According to r²SCAN+rVV10//rev-vdW-DF2, the sublimation In2(mmp)2(Me)4(s) → In2(mmp)2(Me)4(g) (molecular crystal, space group P21/c, 2 formula units per primitive cell) (remark: the same calculation in rev-vdW-DF2 missed its lab check on differences between like compounds) has an electronic sublimation energy (no vibrational corrections) of 127.2 kJ mol⁻¹ and an enthalpy of sublimation at 298 K, estimated as the static sublimation energy minus 2RT of 122.2 kJ mol⁻¹.
At the rev-vdW-DF2 level, crystalline Os(acac)3 (molecular crystal, P21/c, Z = 4 per primitive cell, hypothetical packing taken from the Ru analogue, ordered model of a disordered structure) (remark: this method missed its lab check on differences between like compounds; this functional's sublimation energies depend on the pseudopotentials) shows an electronic sublimation energy (no vibrational corrections) of 145.9 kJ mol⁻¹, an enthalpy of sublimation at 298 K, estimated as the static sublimation energy minus 2RT of 141.0 kJ mol⁻¹, an E(unrelaxed isolated molecule) − E(crystal per molecule) of 153.3 kJ mol⁻¹ and an energy of the gas-phase optimised molecule relative to the isolated molecule in its crystal conformation of -7.4 kJ mol⁻¹.
At the r²SCAN+rVV10//rev-vdW-DF2 level, the sublimation Ga2(tBu)2(NEtMe)2Cl2(s) → Ga2(tBu)2(NEtMe)2Cl2(g) (P-421c molecular solid, 4 f.u. in each primitive cell, hypothetical packing borrowed from the analogous aluminum compound) (remark: the same calculation in rev-vdW-DF2 missed its lab check on differences between like compounds) shows an electronic sublimation energy (no vibrational corrections) of 127.1 kJ mol⁻¹ and an enthalpy of sublimation at 298 K, estimated as the static sublimation energy minus 2RT of 122.2 kJ mol⁻¹.
According to PBE0-D4//rev-vdW-DF2, solid Sn(C5H4NSe)2(Me)2 (C5H4NSe has SMILES [Se-]c1ccccn1) (molecular crystal, space group Pna21, 8 formula units per primitive cell) (remark: the same calculation in rev-vdW-DF2 missed its lab check on differences between like compounds) has an electronic sublimation energy (no vibrational corrections) of 132.4 kJ mol⁻¹, an enthalpy of sublimation at 298 K, estimated as the static sublimation energy minus 2RT of 127.4 kJ mol⁻¹ and a ΔE_disp (D4 part of the static sublimation energy) of 136.2 kJ mol⁻¹.
According to r²SCAN+rVV10//rev-vdW-DF2, solid Co(C6H10)(C5H5) (C6H10 has SMILES C=CCCC=C) (molecular crystal, space group Pc, 2 formula units per primitive cell, an ordered model of a disordered crystal) (remark: the same calculation in rev-vdW-DF2 missed its lab check on differences between like compounds) has an electronic sublimation energy (no vibrational corrections) of 93.8 kJ mol⁻¹ and an enthalpy of sublimation at 298 K, estimated as the static sublimation energy minus 2RT of 88.9 kJ mol⁻¹.
At the r²SCAN-D4//rev-vdW-DF2 level, the sublimation Os2(C5HF6N2)2(CO)6(s) → Os2(C5HF6N2)2(CO)6(g) (C5HF6N2 has SMILES FC(F)(F)c1cc(C(F)(F)F)[n-]n1) (molecular crystal, space group P-421m, Z = 2 in the primitive cell) (remark: the same calculation in rev-vdW-DF2 missed its lab check on differences between like compounds) shows an electronic sublimation energy (no vibrational corrections) of 125.4 kJ mol⁻¹, a latent heat of sublimation at 298 K of 120.6 kJ mol⁻¹ and a ΔE_disp (D4 part of the static sublimation energy) of 84.6 kJ mol⁻¹.
At the r²SCAN-D4//rev-vdW-DF2 level, solid W(C4H6)(C5H5)(allyl) (C4H6 has SMILES C=CC=C) (P21/c molecular solid, 4 f.u. in each primitive cell, hypothetical packing borrowed from the analogous molybdenum compound) (remark: the same calculation in rev-vdW-DF2 missed its lab check on differences between like compounds) shows an electronic sublimation energy (no vibrational corrections) of 89.7 kJ mol⁻¹, an enthalpy of sublimation at 298 K, estimated as the static sublimation energy minus 2RT of 84.8 kJ mol⁻¹ and a ΔE_disp (D4 part of the static sublimation energy) of 58.3 kJ mol⁻¹.
At the r²SCAN+rVV10//rev-vdW-DF2 level, solid Co(C15H27Si)(C6H10) (C15H27Si has SMILES Cc1c(C)c([Si](C)(C)C(C)(C)C)[c-](C)c1C, C6H10 has SMILES C=C(C)C(=C)C) (P-1 molecular solid, 2 f.u. in each primitive cell, hypothetical packing borrowed from the analogous rhodium compound) (remark: the same calculation in rev-vdW-DF2 missed its lab check on differences between like compounds) shows an electronic sublimation energy (no vibrational corrections) of 130.6 kJ mol⁻¹ and an enthalpy of sublimation at 298 K, estimated as the static sublimation energy minus 2RT of 125.6 kJ mol⁻¹.